Computed values

| formula | case | method | remark | energy change on dissociation at 0 K [eV] |
|---|---|---|---|---|
| the gas-phase dissociation ScH2(OH)⁻ → ScH(OH) + H⁻ | - | ωB97M-V//ωB97X-D3(BJ) | not checked against measurements | 2.85 |
| the gas-phase dissociation CoH2Cl⁺ (rearranged) → CoH2 + Cl⁺ | - | ωB97M-V//ωB97X-D3(BJ) | not checked against measurements | 8.33 |
| gas-phase dissociation Et2S2⁻ → CH3CH2S⁻ + CH3CH2S | parent molecule: diethyl disulfide | ωB97M-V//ωB97X-D3(BJ) | not checked against measurements | 1.06 |
| TaO(NH2)3⁺ → O⁺ + Ta(NH2)3 in the gas phase | - | ωB97M-V//ωB97X-D3(BJ) | not checked against measurements | 13.06 |
| gas-phase dissociation MgHEt⁻ → MgH⁻ + C2H5 | - | ωB97M-V//ωB97X-D3(BJ) | not checked against measurements; the ion is at best metastable | 1.63 |
| gas-phase dissociation Mg(thd)2⁻ → Mg(thd)⁻ + thd | thd: 2,2,6,6-tetramethyl-3,5-heptanedionato | ωB97M-V//ωB97X-D3(BJ) | not checked against measurements | 5.03 |
| the gas-phase dissociation WFCl3⁻ → WFCl2⁻ + Cl | - | ωB97M-V//ωB97X-D3(BJ) | not checked against measurements; a ground state's spin is unsure | 4.60 |
| gas-phase dissociation TaCl4(NHMe)⁻ → TaCl4⁻ + NHMe | - | ωB97M-V//ωB97X-D3(BJ) | not checked against measurements; a ground state's spin is unsure | 3.71 |